Simulation summary

rhombohedral Cu3Mg2Pt (R-3m); vdW-DF2 (remark: doubtful: it includes the strain energy of another functional's geometry); formation enthalpy -0.36 eV/atom
orthorhombic AlRe2V2W (Imm2), superlattice with a 1 + 1 repeat; DFT-r2SCAN; formation enthalpy -0.11 eV/atom
V10PtRh (Pmmm), 1 + 1 superlattice; DFT (LDA) (remark: doubtful: it includes the strain energy of another functional's geometry); formation enthalpy -0.25 eV/atom
trigonal B2C2LiNa (P-3m1), superlattice with a 3 + 3 repeat; DFT-r2SCAN; formation enthalpy -0.33 eV/atom
trigonal AgCuO4Y2 (P-3m1), superlattice with a 2 + 2 repeat; BEEF-vdW; formation enthalpy -2.43 eV/atom
rhombohedral CoMnNiPd (R-3m), superlattice with a 2 + 2 repeat; DFT-PBEsol; formation enthalpy 0.12 eV/atom
trigonal BiCdSbZn2 (P3m1), superlattice with a 1 + 1 repeat; DFT-HSE06 (remark: doubtful: it includes the strain energy of another functional's geometry); formation enthalpy 0.02 eV/atom
tetragonal AsIn3P2 (I-4m2); DFT (LDA) (remark: doubtful: it includes the strain energy of another functional's geometry); formation enthalpy -0.21 eV/atom
tetragonal AuC2Rb (P4/mmm); PBEsol+D3; formation enthalpy 0.42 eV/atom
TaNbFe2Ni4 (P4/mmm), 1 + 1 superlattice; PET-OMat-S (machine-learned potential); formation enthalpy -0.21 eV/atom
rhombohedral Cu3Li2Ni3 (R-3m), superlattice with a 1 + 1 repeat; DFT-PBEsol; formation enthalpy 0.02 eV/atom
CdI2-type S2Si (P-3m1); SCAN (remark: doubtful: it includes the strain energy of another functional's geometry); formation enthalpy -0.66 eV/atom; vs observed: S2Si (Ibam): formation enthalpy -250.6 kJ/mol (298 K)
orthorhombic Ir4SiSnZr2 (Amm2), superlattice with a 1 + 1 repeat; MS2 (remark: doubtful: it includes the strain energy of another functional's geometry); formation enthalpy -0.63 eV/atom
trigonal S4Se3Sn2TeZr2 (P3m1), superlattice with a 2 + 2 repeat; HSE06+D3(BJ) (remark: doubtful: it includes the strain energy of another functional's geometry); formation enthalpy -1.03 eV/atom
MgHfZrPd (P4mm); DFT-PBEsol; formation enthalpy -0.41 eV/atom
hexagonal BiSc (P6_3/mmc); DFT-r2SCAN; formation enthalpy -0.87 eV/atom
ScGaNb2O8 (P2), 1 + 1 superlattice; MACE-MPA-0 (machine-learned potential); formation enthalpy -2.79 eV/atom
hexagonal Ag2Ba (P6/mmm); DFT-r2SCAN; formation enthalpy -0.30 eV/atom
rhombohedral Au2Cr3V3 (R32), superlattice with a 1 + 1 repeat; DFT-PBEsol; formation enthalpy 0.09 eV/atom
rhombohedral AsBiHg (R3m); DFT-HSE06 (remark: doubtful: it includes the strain energy of another functional's geometry); formation enthalpy 0.09 eV/atom
SnWO4 (I41md); DFT-r2SCAN (remark: doubtful: the cells may be in different spin or electronic states, so their differences needn't come from the stated change); formation enthalpy -1.82 eV/atom; vs observed: SnWO4 (phase not stated): formation enthalpy -1163 kJ/mol (298 K)
Zr4TeSSe6 (Pm); DFT (LDA) (remark: doubtful: it includes the strain energy of another functional's geometry); formation enthalpy -1.31 eV/atom
monoclinic PbS6SnTh2 (Pm), superlattice with a 1 + 1 repeat; DFT-PBEsol; formation enthalpy -1.40 eV/atom
orthorhombic AgCuHfSn4Zr (Pmm2), superlattice with a 1 + 1 repeat; DFT-PBEsol; formation enthalpy -0.32 eV/atom